Simulation summary

MnNi2 [Fd-3m]
functional: PBE
maximum on-site magnetic moment: 3.69 μB
saturation magnetization: 0.00 T
absolute value of the spin polarization at EF: 0.0 %
energy of the lowest non-ferromagnetic order relative to the ferromagnetic state: -97 meV per magnetic atom

CaVOS2 [P-1, triclinic]
functional: r²SCAN
V/N: 16 Å³ per atom

WRhB [Pnma]
functional: PBE
V/N: 12 Å³ per atom

Rb4Fe3Cl12 [I4/mmm, tetragonal]
functional: r²SCAN+U+rVV10 fit to orders, Monte Carlo
Néel temperature TN from a fit to the energies of magnetic orderings: 366 K

SnVF8 [Imm2, orthorhombic]
functional: r²SCAN+rVV10
magnetic moment per atom: 0.0 Bohr magnetons per atom

CaCr2O4 [P2/c]
functional: r²SCAN+U
formation energy from the elements: -2.7 eV/atom
experiment: CaCr2O4 (phase not stated): formation enthalpy -1830 kJ/mol, or -2.709 eV/atom (298 K)

FeB2O4 [P-1, triclinic], element: Fe
functional: PBEsol+U+V
average Hubbard interaction ⟨U⟩ by the linear-response (LR) method: 7.02 eV
average metal–ligand intersite Hubbard V from linear response: 0.74 eV
d-projected weight at the valence-band maximum (VBM) within PBEsol+U+V: 14 %

La2Pt2GeSi5 [P4mm, tetragonal]
functional: PBEsol
formation energy from the elements: -0.9 eV/atom

K3NaRu2O8 [P-3m1, trigonal]
functional: r²SCAN
maximum on-site magnetic moment: 0.78 μB
saturation magnetization: 0.00 T
energy of the lowest non-ferromagnetic order relative to the ferromagnetic state: -6 meV per magnetic atom

LaAgOSe [P4/nmm, tetragonal]
functional: r²SCAN
density ρ: 7.07 g/cc
decomposition energy ΔEd (compound minus competing phases): -46 meV per atom
cohesive energy of the solid: 5.26 eV/atom

MnCr2V3O6(OH)6 [P1, triclinic]
functional: r²SCAN
formation energy from the elements: -2.0 eV/atom

MnThBr6 [R3, rhombohedral]
functional: r²SCAN+U+rVV10
remark: the magnetic order is undecided
magnetic moment per atom: 0.0 Bohr magnetons per atom

V3S4 [P63/m, hexagonal]
functional: r²SCAN
maximum on-site magnetic moment: 1.71 μB
saturation magnetization: 0.00 T
absolute value of the spin polarization at EF: 0.0 %
energy of the lowest non-ferromagnetic order relative to the ferromagnetic state: -119 meV per magnetic atom

RbFeSe2 [I-4m2]
functional: r²SCAN+rVV10
magnetic moment per atom: 0.0 Bohr magnetons per atom

NaCu3Te2 [R-3m, rhombohedral]
functional: r²SCAN
V/N: 21 Å³ per atom

chalcopyrite MgSiAs2 [I-42d, tetragonal]
functional: diffusion Monte Carlo on cohesion (with LDA's fixed nodes, against r²SCAN+rVV10)
DMC correction to E_coh: -0.19 eV/atom

Li4SiO4 [Cmcm]
functional: r²SCAN
magnetic moment per atom: 0.0 Bohr magnetons per atom

RbMgRu4SiAs3 [I4/mmm, tetragonal]
functional: r²SCAN
V/N: 20 Å³ per atom

Be11C4N2 [I4/mmm, tetragonal]
functional: diffusion Monte Carlo on cohesion (with LDA's fixed nodes, against r²SCAN)
DMC correction to E_coh: -0.28 eV/atom

Co2PdF6 [P-31m]
functional: r²SCAN+U
magnetic moment per atom: 0.4 Bohr magnetons per atom

SrBi2Al2O7 [I4/mmm, tetragonal]
functional: r²SCANh
formation energy from the elements: -2.4 eV/atom

hexagonal YPdAl [P-62m]
functional: r²SCAN
V/N: 20 Å³ per atom

half-Heusler ScPdSb
functional: r²SCAN+rVV10
V/N: 21 Å³ per atom

NbMnP [P-62m]
functional: r²SCAN
energy of the lowest non-ferromagnetic order relative to the ferromagnetic state: -217 meV per magnetic atom

SrLuCuFeO5 [P4mm, tetragonal]
functional: r²SCAN+U
density ρ: 6.96 g/cc
decomposition energy ΔEd (compound minus competing phases): 26 meV per atom

Li2Co3FeO8 [R-3m, rhombohedral]
functional: r²SCAN
V/N: 9 Å³ per atom

PbIBr [Pnma, orthorhombic]
functional: r²SCAN+rVV10
V/N: 33 Å³ per atom

TlMn3AlO8 [R-3m]
functional: r²SCAN+rVV10
density ρ: 4.70 g/cc
cohesive energy of the solid: 5.17 eV/atom

Mn2Sb2Te5 [P63/mmc, hexagonal]
functional: r²SCAN
formation energy from the elements: -0.3 eV/atom

NiCoO2 [Fd-3m, cubic]
functional: PBE+U
remark: the magnetic order is undecided
magnetic moment per atom: 0.0 Bohr magnetons per atom

Ba2CoO3(O2) [Cmcm, orthorhombic]
functional: r²SCAN+U
magnetic moment per atom: 0.1 Bohr magnetons per atom

Cs2HgNiCl6 [I4/mmm, tetragonal]
functional: r²SCAN+rVV10
magnetic moment per atom: 0.0 Bohr magnetons per atom